Simulation summary

| Compound | Case | Theory | Phonon frequency below which 50% of the heat is carried for a grain size of 100 nm [cm-1] | Phonon frequency below which 90% of the heat is carried for a grain size of 100 nm [cm-1] |
|---|---|---|---|---|
| rhombohedral SrUO4 | at 600 K | DFT-r2SCAN | 93 | 448 |